| compound | system | theory | remark | result |
|---|---|---|---|---|
| gas-phase reaction SiH3(SiCl3) → SiH3 + SiCl3 | - | CCSD(T)//PBE0-D3(BJ) | - | BDE at 298 K 323.6 kJ mol⁻¹ |
| the gas-phase reaction Si(NMe2)2(OH)2 → Si(NMe2)2(OH) + OH | - | ωB97M(2)//PBE0-D3(BJ) | not checked against measurements | BDE at 298 K 564.5 kJ mol⁻¹ |
| gas-phase reaction GaCl2(OiPr) → GaCl(OiPr) + Cl | - | CCSD(T)//PBE0-D3(BJ) | not checked against measurements | BDE at 298 K 412.9 kJ mol⁻¹ |
| gas-phase reaction TaI4 → TaI3 + I | - | ωB97M(2)//PBE0-D3(BJ) | - | BDE at 298 K 308.3 kJ mol⁻¹ |
| the gas-phase reaction ZrCl3(OiPr) → ZrCl2(OiPr) + Cl | - | CCSD(T)//PBE0-D3(BJ) | not checked against measurements | BDE at 298 K 481.2 kJ mol⁻¹ |
| the gas-phase reaction SnH3F → SnH3 + F | - | PBE0-D3(BJ) | - | BDE at 298 K 476.5 kJ mol⁻¹; entropy change of the reaction at 298 K and 1 bar 134 J/(mol K) |
| gas-phase reaction Al(dmp)3 → Al(dmp)2 + dmp | dmp: 3-dimethylaminopropyl | ωB97M(2)//PBE0-D3(BJ) | not checked against measurements | BDE at 298 K 342.4 kJ mol⁻¹ |
| gas-phase reaction GaEt3(OH2) → GaEt3 + H2O | - | PBE0-D3(BJ) | this method missed its lab check | BDE at 298 K 35.1 kJ mol⁻¹; entropy change of the reaction at 298 K and 1 bar 132 J/(mol K) |
| gas-phase reaction AlH2(tBu) → AlH2 + tBu | - | ωB97M(2)//PBE0-D3(BJ) | not checked against measurements | BDE at 298 K 293.2 kJ mol⁻¹ |
| gas-phase reaction AlF3(AsH3) → AlF3 + AsH3 | - | PBE0-D3(BJ) | this method missed its lab check | BDE at 298 K 72.0 kJ mol⁻¹; entropy change of the reaction at 298 K and 1 bar 131 J/(mol K) |
| gas-phase reaction SiH3(OSiH3) → SiH3 + OSiH3 | - | r2SCAN-D4//PBE0-D3(BJ) | not checked against measurements | BDE at 298 K 499.2 kJ mol⁻¹ |
| gas-phase reaction ZrCl → Zr + Cl | - | ωB97M-V//PBE0-D3(BJ) | not checked against measurements; spin-orbit coupling is treated only roughly; a ground state's spin is unsure | BDE at 298 K 454.7 kJ mol⁻¹; ΔG_rxn at 298 K and 1 bar 427 kJ mol⁻¹; ΔG_rxn at 500 K and 1 bar 408 kJ mol⁻¹; ΔG_rxn at 700 K and 1 bar 389 kJ mol⁻¹ |